First-principles data

Ac$_{2}$Ni$_{3}$O$_{9}$ in I23 / HSE06 / formation energy -1.74 eV/atom
Mg$_{2}$HfSe$_{4}$ in Cmmm / r²SCAN+rVV10 / formation energy -1.48 eV/atom
Sn$_{2}$Sb$_{2}$O$_{5}$ in P2$_{1}$/c / r²SCAN+rVV10 / formation energy -1.49 eV/atom
ThTe$_{2}$ in Pnma / PBEsol / formation energy -1.19 eV/atom
W$_{3}$Re$_{2}$B$_{4}$C$_{3}$ in P3m1 / r2SCAN / formation energy -0.27 eV/atom
Cu$_{2}$TiO$_{5}$ in Cmcm / r2SCAN / formation energy -1.52 eV/atom
Cu$_{3}$MnO$_{4}$ in P$\bar{4}$3m / r²SCAN+U / formation energy -0.90 eV/atom
In$_{23}$C$_{40}$F$_{37}$ in P1 / r²SCAN+rVV10 / formation energy -1.37 eV/atom
RuPoBr$_{6}$ in P$\bar{1}$ / r²SCAN+rVV10 / formation energy -0.43 eV/atom
ZnSn$_{2}$SiO$_{5}$ in P2$_{1}$ / r²SCAN+rVV10 / formation energy -1.88 eV/atom
NbO2 in I41/a / r2SCAN / formation energy -2.79 eV/atom; vs measured: NbO2 (tetragonal, I41/a): formation enthalpy -807 kJ/mol, or -2.79 eV/atom (298 K)
ScAs3Se6 in P-1 / r²SCAN+rVV10 / formation energy -0.58 eV/atom
NiCoMnMo$_{4}$B$_{7}$N$_{7}$SeS$_{7}$Cl$_{6}$ in P3 / r²SCAN+rVV10 / formation energy -1.20 eV/atom
CaY$_{2}$S$_{4}$ in P2/m / r²SCAN+rVV10 / formation energy -2.41 eV/atom
InF3 in R-3c / r2SCAN / formation energy -2.81 eV/atom; vs measured: formation enthalpy -1189 kJ/mol
MgNiCo$_{3}$O$_{8}$ in R$\bar{3}$m / r²SCAN+U / formation energy -1.28 eV/atom
Al$_{2}$SeF$_{4}$ in C2/m / r²SCAN+rVV10 / formation energy -3.17 eV/atom
BaHgSnTe$_{4}$ in Ama2, spin-paired calculation / r²SCAN+rVV10 / formation energy -0.74 eV/atom
BiOS in P2 / r²SCAN+rVV10 / formation energy -0.97 eV/atom
V2Cr3Si in P42/mmc / r2SCAN / formation energy -0.15 eV/atom
CuMnTeO5F in Pna21 / HSE06 / formation energy -1.32 eV/atom
Si$_{3}$PCl in C2/m / r²SCAN+rVV10 / formation energy -0.39 eV/atom
Nb3Ge5 in P21/c / r2SCAN / formation energy -0.31 eV/atom
Al2WTe4 in P422 / r²SCAN+rVV10 / formation energy -0.18 eV/atom